Calculated properties

## Na2ZnAsH [P21/m]
r²SCAN shifted to the HSE06 gap results
computed offset of the absorption onset above the band gap: 0.25 eV
absorption threshold for vertical transitions at α = 10 μm⁻¹: 2.95 eV
optical absorption coefficient for vertical transitions at a wavelength of 589 nm: 0.23 per μm
photovoltaic efficiency limit of a 0.5 μm film from direct optical transitions: 16.5 %

## BaAg2SiTeSe3 [P1]
r²SCAN+rVV10 shifted to the HSE06 gap results
computed offset of the absorption onset above the band gap: 1.14 eV
absorption threshold for vertical transitions at α = 10 μm⁻¹: 2.93 eV
optical absorption coefficient for vertical transitions at a wavelength of 589 nm: 0.59 per μm
photovoltaic efficiency limit of a 0.5 μm film from direct optical transitions: 11.6 %

## RhPTe [Pca21]
r²SCAN shifted to the HSE06 gap results
computed offset of the absorption onset above the band gap: 0.62 eV
absorption threshold for vertical transitions at α = 10 μm⁻¹: 1.83 eV
optical absorption coefficient for vertical transitions at a wavelength of 589 nm: 22 per μm
photovoltaic efficiency limit of a 0.5 μm film from direct optical transitions: 16.0 %

## KAg2VBr6 [P1]
r²SCAN+U+rVV10 shifted to the HSE06 gap results
computed offset of the absorption onset above the band gap: 0.09 eV
absorption threshold for vertical transitions at α = 10 μm⁻¹: 1.88 eV
optical absorption coefficient for vertical transitions at a wavelength of 589 nm: 4.8 per μm
photovoltaic efficiency limit of a 0.5 μm film from direct optical transitions: 25.0 %

## AgHfTeO6 [C2/c]
r²SCAN shifted to the HSE06 gap results
computed offset of the absorption onset above the band gap: 0.13 eV
absorption threshold for vertical transitions at α = 10 μm⁻¹: 2.21 eV
optical absorption coefficient for vertical transitions at a wavelength of 589 nm: 1.1 per μm
photovoltaic efficiency limit of a 0.5 μm film from direct optical transitions: 18.6 %

## VWSe2S2 [P-6m2]
r²SCAN+rVV10 shifted to the HSE06 gap results
computed offset of the absorption onset above the band gap: 0.54 eV
absorption threshold for vertical transitions at α = 10 μm⁻¹: 1.42 eV
optical absorption coefficient for vertical transitions at a wavelength of 589 nm: 14 per μm
photovoltaic efficiency limit of a 0.5 μm film from direct optical transitions: 14.6 %

## Au2In2Se3S [C2]
r²SCAN+rVV10 shifted to the HSE06 gap results
computed offset of the absorption onset above the band gap: 0.21 eV
absorption threshold for vertical transitions at α = 10 μm⁻¹: 2.69 eV
optical absorption coefficient for vertical transitions at a wavelength of 589 nm: 0.00 per μm
photovoltaic efficiency limit of a 0.5 μm film from direct optical transitions: 15.8 %

## MnCl3 [P-1]
r²SCAN+U+rVV10 shifted to the HSE06 gap results
computed offset of the absorption onset above the band gap: 0.04 eV
absorption threshold for vertical transitions at α = 10 μm⁻¹: 2.73 eV
optical absorption coefficient for vertical transitions at a wavelength of 589 nm: 0.00 per μm
photovoltaic efficiency limit of a 0.5 μm film from direct optical transitions: 14.7 %